Compound, Symmetry, System, Method, Surface energy [J/m2]
CaHfV2O8, I-4m2, "(100) surface, 3.5 Å film", PET-OMAD-S (machine-learned potential), 0.7